| Formula | Symmetry | Theory | Bulk modulus [GPa] | expt. |
|---|---|---|---|---|
| TaGaO2 | R-3m | MACE-MPA-0 (machine-learned potential) | 77 | - |
| TiTaRu2Al4 | P4mm | PET-OMat-S (machine-learned potential) | 119 | - |
| rock-salt SrO | Fm-3m | PBEsol | 94 | bulk modulus 91 GPa (halite, 298 K, isothermal) |
| YTiF6 | Fm-3m | SevenNet-l3i5 (machine-learned potential) | 86 | - |
| Fe7Ga3 | C2/m | r2SCAN | 146 | - |
| Sr2ScRuO6 | P4/mmm | SevenNet-0 (machine-learned potential) | 130 | - |
| ordered Mg0.5Zn0.5TeO4 | P2 | PBEsol | 139 | - |
| Hf4Ru3Zn | P4/mmm | r2SCAN | 181 | - |
| YbNiIn5 | P4/mmm | MACE-MPA-0 (machine-learned potential) | 53 | - |
| SrWF6 | Fm-3m | r2SCAN | 53 | - |
| Ir7Hg | Fm-3m | SG4 | 343 | - |
| PtTe2 | Pa-3 | PET-MAD-S 1.6 (machine-learned potential) | 87 | - |